Computed values

According to r2SCAN, the titanium gallium bromide TiGaBr₆ in R3̄, No. 148 has a length of lattice vector a of 6.513 Å, a lattice constant c of 17.60 Å, a D_calc of 4.601 g/cm3 and an avg. NN distance rNN of 2.551 Å.
At the r2SCAN+rVV10 level, magnesium molybdate (MgMoO₄) in C2/c, No. 15 shows a softest optical mode frequency at q = 0 (negative if unstable) of 111.7 cm-1.
At the r2SCAN+rVV10 level, the Sc-Ti-Ni compound ScTiNi in Pnma, No. 62 shows a density of electronic states g(E) within roughly 0.4 eV on either side of the Fermi level of 0.722 states/eV per atom.
According to r2SCAN, Li14P2N6O3 in P-3 (+2.4% biaxial strain in the (0001) plane) has a mean atomic volume of 9.0 A^3/atom.